{"compound": "Ta5TiFe2", "space_group": "P-4m2", "method": "HISS", "remark": "doubtful: the cells may differ in a second way, such as a distortion that only some of them made, so their differences needn't come from the stated change", "alloy formation enthalpy from the Pm-3n parent compounds Ta3Fe and Ti3Fe [meV/atom]": 1.126}
{"compound": "TaNi7", "space_group": "P-6m2, #187", "system": "Pd atom occupying a Ni lattice site (Pd_Ni) (site 1 of 3), 1 of 21 replaced", "method": "HSE06", "remark": "doubtful: it includes the strain energy of another functional's geometry", "substitutional energy [eV]": -0.4}
{"compound": "Sc2Mn3Cd4", "space_group": "Fmmm, #69", "method": "HSE06", "calculated electronic band gap [eV]": 0.0}
{"compound": "Nb3Rh", "space_group": "Fm-3m, #225", "system": "(1 1 0) surface, 9.0 Å thin film", "method": "PET-MAD-S 1.6 (machine-learned potential)", "surface formation energy [J m⁻²]": 2.4}
{"compound": "4Hb-tantalum disulfide", "space_group": "P63/mmc, #194", "system": "Te atom occupying a Ta lattice site (Te_Ta) (site 1 of 2), with 8.33% tellurium", "method": "rVV10", "density of states within about 0.4 eV of the Fermi energy [states/eV per atom]": 0.559}
{"compound": "Ti8Ta4CoNi3", "space_group": "I4/mmm, #139", "method": "MACE-MPA-0 (machine-learned potential)", "speed of sound (shear waves, polycrystal) [km s⁻¹]": 1.997, "θD from the mean sound velocity [K]": 269.7}
{"compound": "RbZnP", "space_group": "P-6m2, #187", "system": "(11-20) surface, 8.1 Å thin film", "method": "SG4", "CBM depth below vacuum [eV]": 1.8}
{"compound": "HfTaNb6", "space_group": "Amm2", "system": "neutral Nb vacancy (site 4 of 4), 32-atom cell", "method": "r2SCAN+SOC", "density of states within about 0.4 eV of the Fermi energy [states/eV per atom]": 1.279}